Computed values

melt-quenched amorphous O0.6La0.4, N interstitial (N_i), site-averaged
functional: HSE06
remark: this method missed its lab check; a learned potential made the glass
vertical defect level above E_v, charge state 0 to +1: 0.60 eV
E_c − E_vert(0→+1): 4.19 eV
vertical defect level above E_v, charge state 0 to -1: 3.78 eV
E_c − E_vert(0→-1): 1.00 eV
vertical defect level above E_v, charge state -1 to 0: 0.92 eV
E_c − E_vert(-1→0): 3.86 eV